Calculated properties

According to PBE+U, SnSrTi2O6 (P4mm) (remark: doubtful) has a harmonic average of the effective mass of holes over crystal directions of 0.738 mₑ.